DFT results

When an O vacancy near the interface of amorphous La2O3 on amorphous SiO2 (0.5 Å into the amorphous La2O3 from interface 1) is calculated with HSE06 (remark: one site in one model; a metastable level; a nearby site is lower; a lower state of another sort isn't counted; includes a wider rearrangement of the stack; a lower structure may be missing; this method missed its lab check), the (+2/+1) charge transition level above the VBM of amorphous La2O3 is 3.37 eV.